First-principles data

InS (C2/c) (no spin) was studied in r2SCAN+rVV10, where its formation energy per atom equals -0.57 eV per atom. In experiments on InS (Pnnm), the formation enthalpy is -33 kcal/mol (298 K).